| Crystal | Symmetry | System | lab value | Method | Remark | Result |
|---|---|---|---|---|---|---|
| RhCu₄Al₅ | No. 83 | - | - | DFT (r2SCAN) | - | lattice constant a 6.580 angstrom; lattice parameter c 2.995 angstrom; crystal density 6.301 g/cm³; ⟨d_NN⟩ 2.551 angstrom; shortest nearest-neighbor distance 2.550 angstrom |
| BaNiO₂ (100) surface | No. 63 | t_film = 8.4 Å | - | PBEsol+U | doubtful: it includes the strain energy of another functional's geometry | surface energy γ 1.5 J/m² |
| CdS | R3m | (11-20) surface, 6.2 Å film | - | hybrid DFT (HSE06) | - | surface energy γ 0.4 J/m² |
| ordered In₀.₈Ga₀.₂As₀.₈Sb₀.₂ | No. 8 | neutral arsenic vacancy defect (VAs) (site 2 of 4), 30-atom cell, μ_i = μ_i(pure element) | - | PBEsol+D3(BJ) | doubtful: it includes the strain energy of another functional's geometry | E_f 2.6 eV |
| Pt₃NiO₈ | - | two-dimensional structure | - | DFT (LDA) | - | E_vac − E_VBM 7.4 eV |
| FeBi₂HfO₆ (010) surface | No. 14 | t_film = 12.0 Å | - | DFT (r2SCAN) | - | E_vac − E_VBM 4.2 eV |
| CsLuTe₂ | No. 194 | - | - | hybrid DFT (HSE06) | - | computed band gap 2.1 eV |
| V₂TiMoS₈ | No. 25 | substitutional phosphorus impurity at the sulfur site (P_S) (next to 2 Mo and 1 V), 12.5% P substitution | - | HSE06+D3(BJ) | - | net spin magnetisation per cell 1.671 μ_B; largest on-site spin moment 1.653 μ_B |
| Mg2Cd4Se5Te | P3m1 | - | - | PBE0 | - | computed widest band gap in the vicinity of the Fermi level 1.813 eV; computed occupied-unoccupied gap 1.813 eV |
| ordered LaSe₀.₅S₀.₅Te₂ | No. 38 | two-dimensional structure, 1-layer | - | DFT (r2SCAN) | doubtful: the differences between the cells may be largely numerical noise or rounding | work function Φ 5.0 eV |
| V₂SnO₆ | No. 162 | neutral tin self-interstitial (Snᵢ), cell size N_atoms = 27 | - | AM05 | - | electronic DOS in a window of about ±0.4 eV centered on the Fermi energy 0.498 states/eV per atom; spin polarisation near the Fermi level 32.40 % |
| Cs₂WOCl₅ | No. 107 | - | - | DFT-PBEsol | - | enthalpy of formation -1.7 eV per atom |
| AuCu₄ (010) surface | No. 71 | t_film = 7.1 Å | Cu0.8Au0.2 (alloy): mean surface energy = 1.16 J/m² (1123 K) | DFT (LDA) | doubtful: it includes the strain energy of another functional's geometry | surface energy γ 1.8 J/m² |
| Au₂In₂SnBi | No. 160 | - | - | DFT (r2SCAN) | - | enthalpy of formation -0.1 eV per atom |
| Li₂O (lithium oxide) | No. 136 | (001) face, t_film = 18.4 Å | - | rev-vdW-DF2 | - | conduction band minimum below the vacuum level 2.1 eV |
| L12 Pt₃Ag | - | substitutional iridium impurity at the silver site (IrAg), substitution level 1/8 | - | DFT-PBEsol | - | electronic DOS in a window of about ±0.4 eV centered on the Fermi energy 0.985 states/eV per atom |